DFT results

| crystal | symmetry | system | method | remark | result |
|---|---|---|---|---|---|
| Ag2 Cs2 Se4 Zr1 | C222 | - | TPSS | doubtful: it includes the strain energy of another functional's geometry | formation energy from the elements -1.02 eV per atom |
| Mo1 S8 Ti2 W1 | Pmm2 | - | DFT-LDA | doubtful | 589 nm extinction coefficient 0.595 |
| ordered In0.5Al0.5N | P3m1 | - | DFT (PBEsol) | doubtful | average high-frequency dielectric constant 6.946; directionally averaged long-wavelength refractive index 2.636 |
| Al2 As1 Ba4 Ge2 P1 | Pm | - | HSE06 hybrid DFT | doubtful | spectral reflectance at 589 nm 34.03 %; real refractive index (589 nm) 3.450; 589 nm extinction coefficient 1.057; real refractive index (193 nm) 1.386 |
| Co4 Ir3 | Imm2 | - | r2SCAN meta-GGA | not the ground state | density of states N(E) averaged over approximately E_F ± 0.2 eV 1.030 states/eV per atom; spin polarization ratio near the Fermi energy -37.21 %; highest spin magnetic moment among all atomic sites 2.064 μB |
| As3 B3 In1 Sb1 | P1 | - | vdW-DF-cx | doubtful: it includes the strain energy of another functional's geometry | formation energy from the elements 0.25 eV per atom |
| C14H12O8S4 | P-1 | P = 1.5 GPa | rVV10 | doubtful | electron band mass 3.42 mₑ |
| NpH3 | P-3m1 | +2.4% biaxial strain in the (0001) plane | MACE-MPA-0 (machine-learned potential) | doubtful | E(ε) − E(0) 7.917 meV/atom; direction-averaged in-plane stress σ_ip (positive for tension) 5.105 GPa |